DFT results

DFT (LDA) gives a Ge atom occupying a Ga lattice site in β-HGaO2 (Pmn21) (substitution level 1/8) (remark: doubtful: it includes the strain energy of another functional's geometry) a ΔE_sub of 2.79 eV. PET-OMat-S+D3(BJ) (machine-learned potential) gives a Pb atom occupying a Ga lattice site in InGaS3 (R3c) (substitution level 1/8) a ΔE_sub of 1.23 eV. DFT-PBE predicts that an Ag atom occupying a Pd lattice site (4-fold site) in Pd2Si (palladium silicide) (P31m) (substitution level 1/18) (remark: doubtful: it includes the strain energy of another functional's geometry) has a ΔE_sub of 1.54 eV. DFT (r2SCAN) gives a Cl atom occupying a Te lattice site (next to 1 Cd and 3 Mg) in ordered Cd0.5Mg0.5Te (P3m1) (substitution level 1/18) (remark: doubtful: it includes the strain energy of another functional's geometry) a ΔE_sub of 0.59 eV.